DFT results

[DD-PBE0 on HSE06 geometries] hexagonal La2O3 in P-3m1, Si on La's site next to interstitial H, charge +1, spin 1/2, about C1 symmetry, nucleus: La with 7 O at 2.33 to 2.80 Å and 1 H at 2.79 Å, with the most spin (remark: hardly checked against measurements for such a metal; this charge is never the stable one; probably depends on the cell's size; the orbital term is left out, and may be large; the isotropic part lacks core polarization): A_iso(¹³⁹La) = 61.5 MHz, anisotropic ¹³⁹La hyperfine coupling constant b (A∥ = a + 2b) = 12.8 MHz
[HSE06-D3(BJ)//r²SCAN+rVV10] bare β-Si3N4(0001), reaction ZrCl4 → ZrCl3* + Cl* (dissociative adsorption), lateral cell size 1.50 nm² (remark: not checked against measurements): binding energy of the reactant to the surface (negative if bound) = -6.50 eV, reaction energy from separated reactants to product at the most stable site found = -6.91 eV